| Formula | Symmetry | Theory | Binding energy E_B of the indirect exciton screened by both electronic and ionic polarisation [eV] | Phonon-screened binding energy E_b of the lowest-energy exciton [eV] | Phonon-screened radius of the lowest exciton [Å] | Upper phonon energy cutoff capturing nine-tenths of the lattice contribution to screening [meV] | Relative reduction in the lowest exciton's binding energy due to phonon screening [%] | Ratio E_b/ħω_ph for the direct exciton and the highest-frequency polar phonons |
|---|---|---|---|---|---|---|---|---|
| TlRbBr2 | P4/mmm | r²SCAN+rVV10 | 0.0422 | 0.0422 | 14.9 | 16 | 67 | 2.95 |